{"compound": "Ni4Zn3Ge", "space_group": "I4/mmm", "system": "(100) surface, 9.6 Å film", "method": "r2SCAN meta-GGA", "E_surf [J/m2]": 1.55}
{"compound": "Sc4HfAl2", "space_group": "R-3m", "system": "(0001)-oriented surface, d_slab = 7.3 Å", "method": "r2SCAN meta-GGA", "E_surf [J/m2]": 1.28}
{"compound": "Zr6C2N", "space_group": "P42/mnm", "system": "(101) surface, 9.5 Å film", "method": "r2SCAN meta-GGA", "E_surf [J/m2]": 2.41}
{"compound": "MnCo", "space_group": "P-3m1", "system": "(10-10)-oriented surface, d_slab = 8.5 Å", "method": "MEAM (force field)", "E_surf [J/m2]": 1.63}
{"compound": "VCr", "space_group": "Fd-3m", "system": "(111)-oriented surface, d_slab = 6.6 Å", "method": "r2SCAN+rVV10", "E_surf [J/m2]": 3.85}
{"compound": "CoSn4", "space_group": "I4_1/acd", "system": "(001)-oriented surface, d_slab = 11.5 Å", "method": "DFT (PBEsol)", "E_surf [J/m2]": 0.63}
{"compound": "SrNi2Si", "space_group": "Pmmn", "system": "(100)-oriented surface, d_slab = 4.0 Å", "method": "HSE12s", "remark": "doubtful: it includes the strain energy of another functional's geometry", "E_surf [J/m2]": 1.23}
{"compound": "NiCuSb2", "space_group": "P-3m1", "system": "(11-20)-oriented surface, d_slab = 4.0 Å", "method": "DFT (PBEsol)", "E_surf [J/m2]": 0.89}
{"compound": "ZrCoSi", "space_group": "Pnma", "system": "(010)-oriented surface, d_slab = 3.8 Å", "method": "SG4", "remark": "doubtful: it includes the strain energy of another functional's geometry", "E_surf [J/m2]": 2.66}
{"compound": "Sr3MgIn2", "space_group": "P4/mmm", "system": "(110)-oriented surface, d_slab = 5.7 Å", "method": "DFT (PBEsol)", "remark": "doubtful: this method may have relaxed the cell to another structure than the given one", "E_surf [J/m2]": 0.57}
{"compound": "Ca5Pd4Au", "space_group": "P4/mmm", "system": "(110)-oriented surface, d_slab = 9.9 Å", "method": "HISS", "remark": "doubtful: it includes the strain energy of another functional's geometry", "E_surf [J/m2]": 0.69}
{"compound": "Ca3N2", "space_group": "C2/m", "system": "(001) surface, 15.1 Å film", "method": "PET-MAD-S 1.6 (machine-learned potential)", "E_surf [J/m2]": 1.67}
{"compound": "PtPdNi2", "space_group": "R3m", "system": "(11-20) surface, 8.0 Å film", "method": "HSE06 hybrid DFT", "remark": "doubtful: it includes the strain energy of another functional's geometry", "E_surf [J/m2]": 1.71}
{"compound": "InGa3Al2As6", "space_group": "C2", "system": "(100)-oriented surface, d_slab = 12.1 Å", "method": "DFT (PBEsol)", "E_surf [J/m2]": 0.74}
{"compound": "potassium hexafluorogermanate", "space_group": "Fm-3m", "system": "(111)-oriented surface, d_slab = 14.2 Å", "method": "PBEsol+D3(BJ)", "remark": "doubtful: it includes the strain energy of another functional's geometry", "E_surf [J/m2]": 0.22}
{"compound": "Ag2Pd3Sn", "space_group": "C2/m", "system": "(010)-oriented surface, d_slab = 8.3 Å", "method": "r2SCAN meta-GGA", "E_surf [J/m2]": 1.24}
{"compound": "Mg4Ag3Ge", "space_group": "R-3m", "system": "(11-20) surface, 7.0 Å film", "method": "DFT (PBEsol)", "E_surf [J/m2]": 0.83}
{"compound": "YSc2N", "space_group": "R-3m", "system": "(11-20)-oriented surface, d_slab = 6.5 Å", "method": "r2SCAN+D3(BJ)+SOC", "remark": "doubtful: it includes the strain energy of another functional's geometry", "E_surf [J/m2]": 1.48}
{"compound": "YAsSe", "space_group": "Pnma", "system": "(010)-oriented surface, d_slab = 9.6 Å", "method": "WC", "remark": "doubtful: it includes the strain energy of another functional's geometry", "E_surf [J/m2]": 1.28}
{"compound": "Fe3Al2Ge", "space_group": "P6_3/mmc", "system": "(10-10)-oriented surface, d_slab = 8.4 Å", "method": "r2SCAN meta-GGA", "E_surf [J/m2]": 1.78}
{"compound": "BiTeS", "space_group": "C2/m", "system": "(001)-oriented surface, d_slab = 22.5 Å", "method": "r2SCAN meta-GGA", "remark": "doubtful: it includes the strain energy of another functional's geometry", "E_surf [J/m2]": 0.20}
{"compound": "RuCu5", "space_group": "C2/m", "system": "(100)-oriented surface, d_slab = 11.5 Å", "method": "HSE06 hybrid DFT", "remark": "doubtful: it includes the strain energy of another functional's geometry", "E_surf [J/m2]": 1.51}
{"compound": "La2Ag2SiSn", "space_group": "P3m1", "system": "(11-20) surface, 4.6 Å film", "method": "r2SCAN meta-GGA", "remark": "doubtful: it includes the strain energy of another functional's geometry", "E_surf [J/m2]": 1.04}
{"compound": "TaNbWRu", "space_group": "F-43m", "system": "(110)-oriented surface, d_slab = 9.0 Å", "method": "r2SCAN meta-GGA", "E_surf [J/m2]": 2.97}